lithium bismuthide (Li3Bi) (Pm-3m, #221) was studied in HSE06, where its V/N equals 39.1 Å^3/atom.

Hf2Co3Al (R-3m, #166) was studied in r2SCAN, where its mass density equals 10.94 g/cm3, its ΔE vs. competing phases equals 151 meV per atom, its crystal binding energy relative to isolated atoms equals 5.44 eV per atom and its total density of states (TDOS) at EF equals 0.71 per eV per atom.

Within HSE06, GeSi4H2 (P-3m1) is found to have a calculated smallest valence-to-conduction band separation at the same k-point of 1.79 eV and a calculated Eg^SOC of 1.30 eV.

The (01-12) surface of Co2Cr3O12 (R-3) (on: cation) was studied in r2SCAN, where its E_ads(CO) on a metal or metalloid ion equals -1.31 eV, its E_ads(H2O) on a metal or metalloid ion equals -1.57 eV and its relative energy of adsorption ΔEad(CO) − ΔEad(H2O) at a surface metal or metalloid ion equals 0.26 eV.

Within r²SCAN+rVV10, RbPrSe4 (P4/nbm, #125) is found to have a V/N of 29.3 Å^3/atom.

ScNiAs (P6_3/mmc, #194) was studied in HSE06, where its calculated VBM–CBM gap equals 0.00 eV.

CuMgZn10S11Cl (Pmc2_1, #26) was studied in r²SCAN+rVV10, where its ΔHf equals -1.00 eV per atom.

Within r²SCAN+rVV10, Sc2CrZrGe4Se12 (C2, #5) is found to have an incompressibility of 31 GPa.